First-principles data

Calculations on a (11-20) surface slab of Zr<sub>4</sub>CSb<sub>2</sub>As (~7 Å thick, outermost Sb replaced by Sn) with DFT-PBEsol yield a work function of 3.9 eV.